Calculated properties

We ran DFT (r2SCAN) on substitutional Bi on the Si site (BiSi) in Cd2GeSiO6 in R3 (site fraction 1/4) and found that its net spin moment of the cell is 0.926 μB and its largest spin moment on one atom is 0.136 μB.